{"compound": "TiTl2BeTe4", "space_group": "Fmm2", "method": "PET-OMat-S (machine-learned potential)", "remark": "without LO-TO splitting", "highest Γ-point phonon frequency [cm⁻¹]": 399}
{"compound": "Mo2Ti5", "space_group": "I4/mmm", "method": "DFT-PBEsol", "remark": "without LO-TO splitting", "highest Γ-point phonon frequency [cm⁻¹]": 256}
{"compound": "InBi", "space_group": "Fm-3m", "method": "PET-OMAD-S (machine-learned potential)", "remark": "without LO-TO splitting", "highest Γ-point phonon frequency [cm⁻¹]": 91}
{"compound": "Sn4AlMg3", "space_group": "Pmmm", "method": "PET-MAD-S 1.6 (machine-learned potential)", "remark": "without LO-TO splitting", "highest Γ-point phonon frequency [cm⁻¹]": 208}
{"compound": "Cs2TeCl4Br2", "space_group": "I4/mmm", "method": "PET-MAD-S 1.6 (machine-learned potential)", "remark": "without LO-TO splitting", "highest Γ-point phonon frequency [cm⁻¹]": 265}
{"compound": "GaCu8", "space_group": "I4/mmm", "method": "MACE-MPA-0 (machine-learned potential)", "remark": "without LO-TO splitting", "highest Γ-point phonon frequency [cm⁻¹]": 203}
{"compound": "Zn5MgS3Te3", "space_group": "P3m1", "method": "PET-OMAD-S+D3(BJ) (machine-learned potential)", "remark": "without LO-TO splitting", "highest Γ-point phonon frequency [cm⁻¹]": 374}
{"compound": "PbTi4SiC2", "space_group": "P-6m2", "method": "DFT-HSE06", "remark": "without LO-TO splitting", "highest Γ-point phonon frequency [cm⁻¹]": 632}
{"compound": "LiK2P", "space_group": "Cmcm", "method": "PET-MAD-S 1.6 (machine-learned potential)", "remark": "without LO-TO splitting", "highest Γ-point phonon frequency [cm⁻¹]": 525}
{"compound": "Sn4InAu2", "space_group": "R-3m", "method": "DFT-PBEsol", "remark": "without LO-TO splitting", "highest Γ-point phonon frequency [cm⁻¹]": 140}
{"compound": "Ir2Co4TaTi", "space_group": "Pmm2", "method": "DFT-PBEsol", "remark": "without LO-TO splitting", "highest Γ-point phonon frequency [cm⁻¹]": 287}
{"compound": "FeMnNbSc", "space_group": "F-43m", "method": "PET-OMat-S (machine-learned potential)", "remark": "without LO-TO splitting", "highest Γ-point phonon frequency [cm⁻¹]": 281}
{"compound": "VPdGa", "space_group": "P63/mmc", "method": "DFT-HSE06", "remark": "not the ground state; doubtful; without LO-TO splitting", "highest Γ-point phonon frequency [cm⁻¹]": 239}
{"compound": "Ag3InAl2Se6", "space_group": "I-4", "method": "PET-MAD-S 1.6 (machine-learned potential)", "remark": "without LO-TO splitting", "highest Γ-point phonon frequency [cm⁻¹]": 364}
{"compound": "Zn2BaO3", "space_group": "Immm", "method": "DFT-PBEsol", "remark": "without LO-TO splitting", "highest Γ-point phonon frequency [cm⁻¹]": 550}
{"compound": "Ni7Ge", "space_group": "P-6m2", "method": "DFT-r2SCAN", "remark": "doubtful; without LO-TO splitting", "highest Γ-point phonon frequency [cm⁻¹]": 299}